{"formula": "cubic Ni₆PbY₁₂", "sg": "Im3̄", "xc": "r2SCAN meta-GGA", "E_form [eV atom⁻¹]": -0.37}
{"formula": "KBaBi", "sg": "P63/mmc", "xc": "DFT (PBE)", "E_form [eV atom⁻¹]": -0.74}
{"formula": "CaPrMn2O6", "sg": "P21/m", "xc": "r2SCAN meta-GGA", "E_form [eV atom⁻¹]": -2.81}
{"formula": "cubic FeHfInMn", "sg": "F4̄3m", "xc": "r2SCAN meta-GGA", "E_form [eV atom⁻¹]": -0.06}
{"formula": "Rb2Ba3O3F2", "sg": "I4/mmm", "xc": "r2SCAN meta-GGA", "E_form [eV atom⁻¹]": -2.79}
{"formula": "LiEuInS3", "sg": "Cmcm", "xc": "r²SCAN+rVV10", "E_form [eV atom⁻¹]": -1.51}
{"formula": "sudburyite (PdSb)", "sg": "P63/mmc", "xc": "DFT (PBE)", "E_form [eV atom⁻¹]": -0.43}
{"formula": "Mg2TiO3(TeO3)", "sg": "P-3", "xc": "r²SCAN+rVV10", "E_form [eV atom⁻¹]": -2.60}
{"formula": "hexagonal NbSe₄V", "sg": "P6̄m2", "xc": "r2SCAN meta-GGA", "E_form [eV atom⁻¹]": -0.92}
{"formula": "rhombohedral Cr₃Cu₃I₄S₄", "sg": "R3m", "xc": "r2SCAN meta-GGA", "E_form [eV atom⁻¹]": -0.52}
{"formula": "monoclinic Tl₂CO₃ (thallium(I) carbonate)", "sg": "C2/m", "xc": "r2SCAN meta-GGA", "E_form [eV atom⁻¹]": -1.23, "observed": "formation enthalpy = -699 kJ/mol, or -1.21 eV/atom (monoclinic, 298 K)"}
{"formula": "rhombohedral Cr₂Mn₂NiSe₆", "sg": "R3", "xc": "r2SCAN meta-GGA", "E_form [eV atom⁻¹]": -0.75}
{"formula": "trigonal BHS", "sg": "P3m1", "xc": "r2SCAN meta-GGA", "E_form [eV atom⁻¹]": -0.39}
{"formula": "TaNiGe", "sg": "Pnma", "xc": "r2SCAN meta-GGA", "E_form [eV atom⁻¹]": -0.45}
{"formula": "Mn2NiAl", "sg": "I-4m2", "xc": "r²SCAN+rVV10", "E_form [eV atom⁻¹]": -0.32}
{"formula": "hexagonal HfK₂O₃", "sg": "P6₃/mcm", "xc": "r2SCAN meta-GGA", "E_form [eV atom⁻¹]": -2.72}